Calculated properties

a-InGaZnO₄ cooled at a rate of 3 × 10¹² K/s, O atom (bonded to 2 Ga; to 2 Ga and 1 Zn without the defect; 1.49 Å from the defect) at interstitial H (charge +1; as a hydroxyl; nearest metals Ga at 2.5 Å, Ga at 2.6 Å, In at 2.6 Å, In at 2.7 Å and In at 2.7 Å) by r2SCAN (remark: not checked against measurements; a learned potential made the glass; without the cell's charged background, about 0.2 eV higher per unit of positive charge; with the core hole its sign may differ) → initial-state O 1s binding energy relative to the average for oxygen in the defect-free film -0.19 eV, initial-state O 1s core-level shift (CLS) from the same atom's binding energy in the pristine structure 0.01 eV